First-principles data

stack of α-In2Se3-type Ga2Se3 (fourfold side down), α-In2Se3-type Ga2Se3 (fourfold side down) and α-In2Se3-type Ga2Se3 (fourfold side up) (bottom to top) in AbBcA BaAcB AcBbA stacking, bottom-up stacking notation, uppercase anions
functional: HSE06 on r2SCAN+rVV10 geometries
remark: not checked against measurements
calculated VBM–CBM gap: 0.59 eV

periodic (111) heterostructure of alternating SrTiO₃ and CaHfO₃ perovskite layers, 2 and 2 cation planes in turn, stress-free, space group R3
functional: DD-PBE0 on r2SCAN+rVV10 geometries
remark: not checked against measurements
calculated VBM–CBM gap: 4.90 eV

180° domain wall parallel to (21-30) in ZnO (wurtzite, P6_3mc), IDB* wall with one kink per 2.5 unit cells, moving by kink propagation, -3% biaxial strain in the basal plane
functional: HSE06 on r2SCAN+rVV10 geometries
remark: not checked against measurements; small changes of the gap are unreliable
calculated VBM–CBM gap (of a single domain, on the supercell's k-mesh): 2.50 eV
calculated VBM–CBM gap (with the walls, on the supercell's k-mesh): 2.51 eV
valence-band offset relative to a single domain: 0.03 eV
conduction band edge relative to a single domain's: 0.05 eV

praseodymium-doped ZrO₂ in the polar Pca2_1 phase, Pr on 6.25% of cation sites with compensating V_O on 1.56% of O sites, fully relaxed, single Zr₃₀Pr₂O₆₃ SQS
functional: HSE06
remark: not checked against measurements; 4f levels left out
calculated VBM–CBM gap (counting any defect levels): 4.90 eV

layered hexagonal GaN co-doped with 8.33 cat% Mg and 8.33 cat% Ti, held flat, fully relaxed, single Ga₄₀Mg₄Ti₄N₄₈ SQS
functional: HSE06 on r2SCAN+rVV10 geometries
remark: this method missed its lab check
calculated VBM–CBM gap (counting any defect levels): 2.72 eV

180° domain wall on (010) in polar orthorhombic (Pca21) Hf₀.₅Zr₀.₅O₂, with the tetragonal pattern reversed and the polar layers shifted by half a cell, cations ordered in planes that alternate along c, at +1% biaxial strain across the polar axis
functional: r2SCAN+rVV10
remark: not checked against measurements
calculated VBM–CBM gap (of a single domain, on the supercell's k-mesh): 4.50 eV
calculated VBM–CBM gap (with the walls, on the supercell's k-mesh): 4.01 eV
valence-band offset relative to a single domain: 0.34 eV
conduction band edge relative to a single domain's: -0.15 eV

tetragonal (P42/nmc) HfO2 with La on 12.5% of the cation sites and Nb on 12.5% of the cation sites, stress-free, one quasi-random Hf24La4Nb4O64 cell
functional: r2SCAN+rVV10
remark: not checked against measurements
calculated VBM–CBM gap (counting any defect levels): 3.57 eV

Ti-site-substituted SrTiO₃ in the perovskite structure (6 Sn per 8 f.u.), one special quasirandom structure, stress-free, space group P21
functional: r2SCAN+rVV10
remark: not checked against measurements
calculated VBM–CBM gap: 3.32 eV